Simulation summary

formula	system	functional	remark	minimum segregation energy over all sites, relative to the most stable bulk Rh site (negative if bound) [eV]
Si at the Σ9 (221)[1-10] symmetric tilt grain boundary in fcc Rh	solute coverage of 1.15 nm⁻²	RPBE	the same calculation in r2SCAN missed its lab check	-0.54